Compound  Case  Method  Remark  ¹⁷⁷Hf isotropic hyperfine parameter a_iso [MHz]  Axial part (A∥ − A_iso)/2 of the ¹⁷⁷Hf hyperfine tensor [MHz]
baddeleyite-type hafnium oxide  Cu interstitial defect, charge 0, spin 1/2, about C1 symmetry, nucleus: Hf with 7 O at 2.05 to 2.24 Å, 4.83 Å from the atom with the most spin  r2SCAN on HSE06 geometries  hardly checked against measurements for such a metal; this charge is never the stable one; the orbital term is left out, and may be large; the isotropic part lacks core polarization  21.0  -0.65